Simulation summary

OH-terminated amorphous SiO2 (4.1 OH nm⁻²), reaction O-H* + HfI4 → O-HfI3* + HI at a full inhibitor layer of acetic acid (bound by AcOH + OH* → C2H3O2* + H2O; 3.4 per nm²), less one molecule per cell,, supercell area 1.45 nm², p_gas = 10 Pa by transition-state theory on ωB97M-V//r²SCAN+rVV10 (remark: not checked against measurements; an unconfirmed saddle; one patch of a glass that a learned potential made; the separated products may be too high; the slab has a lower form; with estimated vibrations) -> log10 of net reaction events per site per second at 150 °C, disregarding competing reactions 3.8, log10 of net reaction events per site per second at 250 °C, disregarding competing reactions 3.9, log10 of net reaction events per site per second at 350 °C, disregarding competing reactions 3.9
clean Cu(111) surface, reaction [C4H10N]* + HfCp(NMe2)3 → NMe2* + [C4H10N]Hf(C5H5)(NMe2)2 (HfCp(NMe2)3 = (cyclopentadienyl)tris(dimethylamido)hafnium) at a full inhibitor layer of butylamine (bound by BuNH2 → C4H10N* + ½ H2; 6.1 per nm²), supercell area 1.48 nm², p_gas = 10 Pa by transition-state theory on rev-vdW-DF2//r²SCAN+rVV10 (remark: not checked against measurements; a surface atom is drawn up, over an unknown barrier; an inhibitor lifts off the surface, over an unknown barrier; from a constrained structure, not a true saddle; the final products' energy is unknown; with estimated vibrations) -> log10 of net reaction events per site per second at 150 °C, disregarding competing reactions -30.7, log10 of net reaction events per site per second at 250 °C, disregarding competing reactions -25.4, log10 of net reaction events per site per second at 350 °C, disregarding competing reactions -21.7
OH-terminated amorphous HfO2 (6.7 OH nm⁻²), reaction Hf(OtBu)4 → Hf(OtBu)3* + OtBu* (Hf(OtBu)4 = tetrakis(tert-butoxo)hafnium), supercell area 2.39 nm², p_gas = 10 Pa by transition-state theory on rev-vdW-DF2//r²SCAN+rVV10 (remark: this method missed its lab check on sticking probabilities; a higher saddle may lie on the way; an approximate top, which may be no true saddle; one patch of a glass that a learned potential made; the product can fall back, so it assumes a further step that takes 1 s; with estimated vibrations) -> log10 of net reaction events per site per second at 150 °C, disregarding competing reactions -6.6, log10 of net reaction events per site per second at 250 °C, disregarding competing reactions -9.4, log10 of net reaction events per site per second at 350 °C, disregarding competing reactions -11.3, log10 of net reaction events per site per second at 450 °C, disregarding competing reactions -12.7
bare TiN(100), reaction BuNH2 → C4H10N* + H* (by N-H scission, with the H going to the surface's N; BuNH2 = butylamine), 1.16 nm² cell, gas at 10 Pa by transition-state theory on r²SCAN+rVV10 (remark: this method missed its lab check on sticking probabilities; the product can fall back, so it assumes a further step that takes 1 s) -> log10 of net reaction events per site per second at 150 °C, disregarding competing reactions -10.5, log10 of net reaction events per site per second at 250 °C, disregarding competing reactions -10.1, log10 of net reaction events per site per second at 350 °C, disregarding competing reactions -10.6, log10 of net reaction events per site per second at 450 °C, disregarding competing reactions -11.0
amorphous Al2O3 with 7.2 OH per nm², reaction [C5H9O2]* + MoO2Cl2 → Cl* + [C5H9O2]MoO2Cl at a full inhibitor layer of pivalic acid (bound by tBuCOOH + OH* → C5H9O2* + H2O; 3.6 per nm²), less one molecule per cell,, 1.11 nm² cell, gas at 10 Pa by transition-state theory on optB88-vdW//r²SCAN+rVV10 (remark: not checked against measurements; from a constrained structure, not a true saddle; one patch of a glass that a learned potential made; the products lie above the transition state; the slab has a lower form; with estimated vibrations) -> log10 of net reaction events per site per second at 250 °C, disregarding competing reactions -9.2, log10 of net reaction events per site per second at 400 °C, disregarding competing reactions -7.2, log10 of net reaction events per site per second at 550 °C, disregarding competing reactions -5.9
clean Mo(110) surface, reaction Ru(EtCp)2 → C14H17Ru* + H* (by C-H scission; Ru(EtCp)2 = bis(ethylcyclopentadienyl)ruthenium) at a full inhibitor layer of trimethoxy(propyl)silane (bound by Si(nPr)(OMe)3 → SiC5H13O2* + CH2O* + ½ H2; 2.0 per nm²), supercell area 1.54 nm², p_gas = 10 Pa by transition-state theory on rev-vdW-DF2//r²SCAN+rVV10 (remark: not checked against measurements; an unconfirmed saddle; assumes that the H is carried off; with estimated vibrations) -> log10 of net reaction events per site per second at 150 °C, disregarding competing reactions -3.9, log10 of net reaction events per site per second at 250 °C, disregarding competing reactions -3.4, log10 of net reaction events per site per second at 350 °C, disregarding competing reactions -3.1
bare W(110), reaction [S]* + Hf(NMe2)4 → NMe2* + [S]Hf(NMe2)3 (Hf(NMe2)4 = tetrakis(dimethylamido)hafnium) at a full inhibitor layer of butanethiol (bound by BuSH → C4H9* + S* + ½ H2; 2.7 per nm²), less one molecule per cell,, 1.48 nm² cell, gas at 10 Pa by transition-state theory on r²SCAN+rVV10 (remark: not checked against measurements; no saddle was found; the products lie above the transition state; with estimated vibrations) -> log10 of net reaction events per site per second at 150 °C, disregarding competing reactions -38.3, log10 of net reaction events per site per second at 250 °C, disregarding competing reactions -30.5, log10 of net reaction events per site per second at 350 °C, disregarding competing reactions -25.2
amorphous Si3N4 with 4.3 NH2 and 4.3 NH per nm², reaction N-H* + HfCl4 → N-HfCl3* + HCl at a full inhibitor layer of butylamine (bound by BuNH2 → C4H11N*; 1.7 per nm²), 1.16 nm² cell, gas at 10 Pa by transition-state theory on optB88-vdW//r²SCAN+rVV10 (remark: not checked against measurements; its edge-sharing tetrahedra may be unusually reactive; no saddle was found; one patch of a glass that a learned potential made; the products lie above the transition state; the slab has a lower form; with estimated vibrations) -> log10 of net reaction events per site per second at 150 °C, disregarding competing reactions 3.4, log10 of net reaction events per site per second at 250 °C, disregarding competing reactions 4.1, log10 of net reaction events per site per second at 350 °C, disregarding competing reactions 4.1
clean Ru(0001) surface, reaction RuO4 → RuO3* + O* at a full inhibitor layer of methanethiol (bound by MeSH → CH3S* + ½ H2; 6.3 per nm²), supercell area 1.57 nm², p_gas = 10 Pa by transition-state theory on rev-vdW-DF2//r²SCAN+rVV10 (remark: not checked against measurements; an unconfirmed saddle; other bonds change too; the adsorbed precursor is ionized, so this holds only at about one per cell; the inhibitors move aside, over an unknown barrier; with estimated vibrations) -> log10 of net reaction events per site per second at 150 °C, disregarding competing reactions 4.3, log10 of net reaction events per site per second at 250 °C, disregarding competing reactions 4.3, log10 of net reaction events per site per second at 350 °C, disregarding competing reactions 4.2
OH-terminated amorphous Ta2O5 (4.7 OH nm⁻²), reaction Mo(C6H6)2 → Mo(C6H6)* + C6H6, supercell area 1.27 nm², p_gas = 10 Pa by transition-state theory on HSE06-D3(BJ)//r²SCAN+rVV10 (remark: r2SCAN+rVV10 missed its lab check on sticking probabilities; a lower path may exist; a structure isn't fully relaxed; one patch of a glass that a learned potential made; the adsorbed product is no minimum; the products lie above the transition state; the slab has a lower form; with estimated vibrations) -> log10 of net reaction events per site per second at 150 °C, disregarding competing reactions -18.5, log10 of net reaction events per site per second at 250 °C, disregarding competing reactions -12.7, log10 of net reaction events per site per second at 350 °C, disregarding competing reactions -10.1, log10 of net reaction events per site per second at 450 °C, disregarding competing reactions -8.3
native copper oxide modeled as Cu2O(100) with 5.6 bridging OH nm⁻², reaction [C6H6N]* + Hf(NMe2)4 → NMe2* + [C6H6N]Hf(NMe2)3 (Hf(NMe2)4 = tetrakis(dimethylamido)hafnium) at a full inhibitor layer of aniline (bound by aniline + OH* → C6H6N* + H2O; 4.2 per nm²), less one molecule per cell,, supercell area 1.43 nm², p_gas = 10 Pa by transition-state theory on r²SCAN+rVV10 (remark: not checked against measurements; a higher saddle may lie on the way; an unconfirmed saddle; in the adsorbed product the ligand only bridges to the surface; the separated products may be too high; with estimated vibrations) -> log10 of net reaction events per site per second at 150 °C, disregarding competing reactions -27.4, log10 of net reaction events per site per second at 250 °C, disregarding competing reactions -23.4, log10 of net reaction events per site per second at 350 °C, disregarding competing reactions -20.7